Computed values

HfTi5 (space group Immm) was studied in r2SCAN, where its L* value equals 81, its CIELAB a* equals 0.00, its CIELAB b* equals 4 and its C* equals 4. Within r2SCAN, rhombohedral BaZn₃(CO₃)₄ (space group No. 155) is found to have a heat of formation of -1.7 eV/atom. rhombohedral CdZnTeSe (space group No. 160) was studied in r2SCAN+rVV10, where its heat of formation equals -0.6 eV/atom. Within r2SCAN, NiAuSe2 (space group P21/m) is found to have a net magnetization of 0.0 Bohr magnetons per atom. Within r2SCAN shifted to the HSE06 gap, trigonal K₂Pa(PO₄)₂ (space group No. 147) is found to have a long-wavelength refractive index of 1.57, an optical dielectric constant of 2.45, a n at 589 nm of 1.58, a long-wavelength Δn of 0.009, a refractive-index anisotropy at 589 nm of 0.008 and an Abbe number (ν_d) of 60. Ni12SiB5 (space group Immm) was studied in r2SCAN, where its heat of formation equals -0.3 eV/atom. YTiS3 (space group Pnma) was studied in r2SCAN, where its average Y Bader charge equals 2.04 e, its average Ti Bader charge equals 1.72 e and its average S Bader charge equals -1.25 e. Within r2SCAN+U+rVV10, orthorhombic Cu₂FeCl₆ (space group No. 46) is found to have a net magnetization of 0.0 Bohr magnetons per atom.